Calculated properties

At the HSE level, near-interface V_O, SiO₂ on the polar faces of GaN (1.1 Å into the amorphous SiO2 from interface 2, the N face, (000-1), of GaN against SiO2, total charge 0, reaction: Si-Si + H2 → Si-H + H-Si) (remark: one path at one site in one model; not checked against measurements) shows an energy of the initial state relative to the neutral site alone and H2 in the gas of 0.04 eV, an energy of the transition state relative to the neutral site alone and H2 in the gas of 2.56 eV and an energy of the final state relative to the neutral site alone and H2 in the gas of 0.70 eV.